With r2SCAN meta-GGA, we obtain for t-ZrO₂ a calculated band gap of 4.60 eV. Experimentally, it has a band gap of 5.8 eV (tetragonal).

Calculations on SnTiS₂Se₂ (space group #10) with PBE+D3(BJ) yield a volume of 21.9 Å³/atom.

With revPBE, we obtain for GaIn₅PSbAs₄ (space group #8) (remark: doubtful: it includes the strain energy of another functional's geometry) an energy of mixing from In5GaPSb5 and In5GaPAs5 in the Cm structure of 15.28 meV/atom.

With r2SCAN meta-GGA, we obtain for wurtzite GaSb (112̄0) (space group #186) (6.4 Å thick film) an ionization energy of 5.17 eV. In the lab, GaSb (F-43m) shows an ionisation energy of 4.76 eV.